Compound, Space group, System, Functional, Remark, Result
bare NiAl(110), -, "surface Al atom (bonded to 6 Ni and 2 Al, and to N of the adsorbate; 0.2 Å above the adsorbate-free surface's top heavy atom; one of 2 alike) beside reacted SiH(NMe2)3 (split into C6H18N3Si (on Al and Ni) and H (on Ni)), coverage 1.08 per nm²", r²SCAN on r²SCAN+rVV10 geometries, other products may be lower, "ground-state Bader charge of Al 1.75 e; Bader charge on Al in the core-hole state, including the charge of the hole 0.38 e"
clean (110)-oriented RuAl surface, -, "surface Al atom (bonded to 6 Ru and 3 Al, and to O of the adsorbate; 0.1 Å above the adsorbate-free surface's top heavy atom) beside reacted MoOCl4 (split into Cl3MoO (on Al and Ru) and Cl (on Al and Ru)), adsorption density 1.00 nm⁻²", r²SCAN on r²SCAN+rVV10 geometries, other products may be lower, "ground-state Bader charge of Al 2.02 e; Bader charge on Al in the core-hole state, including the charge of the hole 0.80 e"
alpha-Al2O3, #167, "Os_{Al}, charge -1, atom: Al with 6 O at 1.79 to 2.01 Å, 3.3 Å from the defect", r²SCAN, -, ground-state Bader charge of Al 2.51 e; Al Bader charge variation ΔQ with respect to the perfect lattice 0.00 e
Mo, #229, "vacancy-mediated Al diffusion, substituting for Mo, as a complex with a vacant Mo site", r²SCAN, -, Bader charge of Al in the lowest-energy configuration 0.94 e; magnetic moment of Al in the lowest-energy state 0.0 μB; ground-state relaxation volume -7.0 Å3; shortest Al-Mo distance in the lowest-energy state 2.73 Å
pristine Al(111), -, "surface Al atom (bonded to 7 Al, and to Si of the adsorbate; 0.3 Å above the adsorbate-free surface's top heavy atom) beside the adsorbed product of the step SiMe3(NMe2) → SiMe3* + NMe2*, adsorption density 0.91 nm⁻²", r²SCAN on r²SCAN+rVV10 geometries, the product may have lower forms, "ground-state Bader charge of Al 0.57 e; Bader charge on Al in the core-hole state, including the charge of the hole -1.06 e"
Ta-site Al in amorphous TaC, -, site average, r²SCAN, a learned potential made the glass, "Bader partial charge of aluminum 2.06 e; volume assigned to aluminum by Bader partitioning of the charge density 6.2 Å3; Al magnetic moment 0.0 μB; d_min(Al–X), X = any neighbouring atom 2.09 Å"
"an extra Al atom in amorphous SiO2 of ordinary density, built by bond switching", -, "charge +1, mean over cells", r²SCAN, the glass is a bond-switching model, "Bader charge on the aluminum (Al) atom before migration 2.59 e; net magnetic moment (spin) before the hop 0 μB; NN distance of Al (initial state, IS, of the migration path) 1.67 Å; E_strain(IS) of the amorphous host, migration 10.27 eV"
one Al atom on free-standing monolayer 1H-WSe2 with one Se vacancy in the upper face, -, where it lands from below, r²SCAN+rVV10, -, Bader partial charge of aluminum 0.91 e; site-projected moment of Al (Hirshfeld scheme) 0.00 μB; total magnetisation 1 μB; closest Al–Se distance 2.65 Å
AlN, -, "V_{N}–V_{Al} pair, charge -2, atom: Al with 3 N at 1.90 to 1.91 Å, 1.8 Å from the defect", r²SCAN, the vacancy's electrons may be shared out unevenly, ground-state Bader charge of Al 1.79 e; Al Bader charge variation ΔQ with respect to the perfect lattice -0.61 e
amorphous SiOCN with 11% H and one added Al atom, -, "charge state 0, averaged over cells", r²SCAN, the glass is a bond-switching model, Q_Bader(Al) at the saddle point of the migration path 1.20 e; transition-state total magnetic moment for migration 1 μB; d_NN(Al) at the migration transition state 1.94 Å; strain energy of the amorphous host at the migration saddle point 4.32 eV
pristine W(110), -, "Al atom (in C4H10AlO; bonded to O and C, and to 2 W of the surface) of reacted AlMe2(OiPr) (split into C4H10AlO (on W) and CH3 (on W)), adsorption density 0.88 nm⁻²", r²SCAN on r²SCAN+rVV10 geometries, other products may be lower, "ground-state Bader charge of Al 1.74 e; Bader charge on Al in the core-hole state, including the charge of the hole 0.96 e; Bader electrons gained by the adsorbate upon core-hole creation (overestimates the charge transfer) 1.60"
CdTe, F-43m, "Al on Cd's site at the intrinsic stacking fault on (111), charge +1", r²SCAN, -, "Q_Bader(Al), site nearest the fault plane 2.00 e; nearest-neighbour distance of Al at the site closest to the fault plane 2.666 Å; Bader charge of Al far from the fault 2.00 e; distance between Al and its closest neighboring atom, far from the fault 2.666 Å"
bare Ir(111), -, "Al atom (bonded to 2 C and Cl, and to 3 Ir of the surface) of intact adsorbed AlMe2Cl, coverage 0.98 per nm²", r²SCAN on r²SCAN+rVV10 geometries, "partly dissociated, with a bond stretched by over 18%", "ground-state Bader charge of Al 2.23 e; Bader charge on Al in the core-hole state, including the charge of the hole 1.82 e; Bader electrons gained by the adsorbate upon core-hole creation (overestimates the charge transfer) 1.15"
Ta-site Al in amorphous TaN, -, site average, r²SCAN, a learned potential made the glass, "Bader partial charge of aluminum 2.25 e; volume assigned to aluminum by Bader partitioning of the charge density 4.9 Å3; Al magnetic moment 0.0 μB; d_min(Al–X), X = any neighbouring atom 1.90 Å"
amorphous Al2O3 between W(110) electrodes, -, Al atom (bonded to 5 O at 1.79 to 1.99 Å; 3.9 Å into the amorphous Al2O3 from the electrode's outer plane) in a stack, r²SCAN, "one small model of the interface; the stack has a lower, rebuilt form", ground-state Bader charge of Al 2.59 e; number of screening electrons drawn onto the core-hole atom in states within roughly 1 eV of the Fermi energy 0.01
"(OH + H)/Si(100)-(2×1) (one pair per dimer, all OH on one side of the row)", -, "Al atom (bonded to 2 C and Cl, and to O of the surface) of intact adsorbed AlMe2Cl, adsorption density 0.85 nm⁻²", r²SCAN on r²SCAN+rVV10 geometries, -, "ground-state Bader charge of Al 2.34 e; Bader charge on Al in the core-hole state, including the charge of the hole 2.47 e; Bader electrons gained by the adsorbate upon core-hole creation (overestimates the charge transfer) 0.15"